Compound, Space group, System, Functional, Result
In5AlSb6, "P3m1, No. 156", -, DFT (LDA), calculated VBM–CBM gap 0.00 eV
SrYSi4, "I-4m2, No. 119", fixed SrYAl4 cell, DFT-r2SCAN, N(E) within ~0.2 eV of EF 0.429 states/eV per atom
Hg3AsClI2, Pm, -, PBEsol+SOC, Voigt–Reuss–Hill shear modulus 6.53 GPa; VRH Young's modulus 16.83 GPa; Poisson's ratio (Hill) 0.288; longitudinal sound velocity vl (polycrystalline) 1.760 km/s; transverse wave speed cT in a polycrystalline solid 0.960 km/s
Ru5Ni, "P-6m2, No. 187", -, mBEEF, N(E) within ~0.2 eV of EF 0.867 states/eV per atom